formula & symmetry & functional & remark & E$_{f}$ [eV atom⁻¹] \\
\hline
Sr3Cd2Sn2 & Immm & DFT-r2SCAN & doubtful: it includes the strain energy of another functional's geometry & -0.59 \\